When a recoiling Al atom in AlSb (F-43m) (bonded to 4 Sb, 144-atom cell at 0 K, kicked along [-1 -0.72 0.65], 11° from pointing at a bonded neighbour, on a line that passes 0.5 Å from the Sb atom 2.6 Å ahead, one trajectory after a recoil of 18.8 eV) is calculated with r2SCAN molecular dynamics, the PKA displacement at t = 37.23 fs is 1.08 angstrom, the PKA displacement at t = 53.48 fs is 0.65 angstrom, the PKA displacement at t = 80.61 fs is 0.80 angstrom, the PKA displacement at t = 119.95 fs is 2.61 angstrom, the PKA displacement at t = 182.78 fs is 4.95 angstrom and the PKA displacement at t = 273.4 fs is 5.55 angstrom.
We ran r2SCAN molecular dynamics on a recoiling Mo atom in MoS2 (2H polytype, bonded to 6 S, 150-atom cell at 0 K, at r2SCAN+rVV10's lattice, kicked about 3° off the line of one of its bonds, away from that neighbour, 42° from pointing at a bonded neighbour, 47° from the c axis, on a line that passes 1.3 Å from the S atom 3.8 Å ahead, one trajectory after a recoil of 27.1 eV) and found that its PKA displacement at t = 70.64 fs is 3.03 angstrom, its PKA displacement at t = 102.08 fs is 3.89 angstrom, its PKA displacement at t = 153.01 fs is 4.59 angstrom, its PKA displacement at t = 230.19 fs is 3.98 angstrom, its PKA displacement at t = 340.29 fs is 2.70 angstrom and its PKA displacement at t = 509.79 fs is 3.32 angstrom.
We ran r2SCAN molecular dynamics on a struck In lattice atom in GaInAs2 (CuAu-type ordered zincblende, As_4 first-neighbour shell, 144 atoms, T = 0 K, direction about 3° from [001] and 50° to the closest bond, passing 2.0 Å from the As atom 1.7 Å ahead, one MD run with a 18.8 eV recoil) and found that its PKA displacement at t = 838.92 fs is 5.02 angstrom and its PKA displacement at t = 1251.42 fs is 5.76 angstrom.